First-principles data

Formula	Case	Functional	Remark	(+2/+1) charge transition level above the VBM of 4H-SiC [eV]	(+2/0) charge transition level above the VBM of 4H-SiC [eV]	(+1/0) charge transition level above the VBM of 4H-SiC [eV]
an O vacancy near the interface of SiO2 on 4H-SiC(1-100)	2.6 Å into the amorphous SiO2 from interface 2, at a site bonded to 2 Si	r2SCAN	one site in one model; one charge is only metastable; the same calculation in HSE06 missed its lab check	-0.05	-0.29	-0.53